Computed values

At the PBEsol level, Fe2MnNi3B6 (space group Amm2) shows a formation energy of -0.41 eV per atom.
At the PBEsol level, Ru2PtCuAl2 (space group P-4m2) shows a formation energy of 0.28 eV per atom.
According to PBE, TlFeO3 (space group R-3c) (spins ferromagnetic) has a formation energy of -0.86 eV per atom.
According to PBE, Ge3Sn3N8 (space group P-6) has a formation energy of 0.22 eV per atom.
At the LDA level, Ca2ZrTiO6 (space group Pmm2) (remark: doubtful: it includes the strain energy of another functional's geometry) shows a formation energy of -3.52 eV per atom.
According to revPBE+D3(BJ), 4H-silicon carbide (space group P6_3mc) (started as P63mc (form 2)) (remark: doubtful: it includes the strain energy of another functional's geometry) has a formation energy of -0.36 eV per atom. When it is measured, the formation enthalpy is -66.6 kJ/mol (4H).
According to r2SCAN+rVV10, InGaSeTe (space group P-6m2) (remark: doubtful: it includes the strain energy of another functional's geometry) has a formation energy of -0.47 eV per atom.
According to PET-MAD-S 1.6 (machine-learned potential), Sn5Ge3Si2 (space group Cm) has a formation energy of 0.08 eV per atom.
At the LAK level, InSbO2S2 (space group Cmmm) (remark: doubtful: it includes the strain energy of another functional's geometry) shows a formation energy of -1.00 eV per atom.
According to PBE, AgCuHgI4 (space group P222) has a formation energy of -0.37 eV per atom.
At the PET-OMat-S (machine-learned potential) level, ZrTi6PtSi8 (space group Pm) shows a formation energy of -0.69 eV per atom.
According to PET-MAD-S 1.6 (machine-learned potential), Nb2ZrN3 (space group P2/m) has a formation energy of -1.40 eV per atom.